DFT results

Formula & Symmetry & Method & Result \\
\hline
trigonal ZrTaC & P3m1 & WC & cell volume per atom 15 Å3/atom \\
Cd4Rh2HgSi & R3m & DFT (r2SCAN) & calculated energy gap 0.0 eV \\